First-principles data

Within DFT-r2SCAN, Fe3Mn3Sb2P (space group P-6) (remark: doubtful: the cell and its end members may not have kept one structure) is found to have a MnFeP–MnFeSb mixing energy (P-62m endmembers as reference) of 17.82 meV/atom.